Computed values

| Formula | Case | Functional | Remark | C_Q (e²qQ/h) of ²H [MHz] | Quadrupolar asymmetry parameter η$_Q$ |
|---|---|---|---|---|---|
| amorphous InGaZnO$_4$ (a-InGaZnO$_4$) | H atom (neighbours Zn at 1.65 Å (which has 4 O), Zn at 1.67 Å (3 O); nearest O at 2.68 and 2.70 Å) at an O vacancy holding one H (charge +1; as H on metal; the missing O was bonded to 2 Ga and 1 Zn; nearest metals Zn at 2.2 Å, Ga at 2.2 Å, Ga at 2.4 Å, Zn at 2.8 Å and Ga at 3.2 Å) | r²SCAN | such values missed their lab check, which had only other elements; a learned potential made the glass | 0.072 | 0.26 |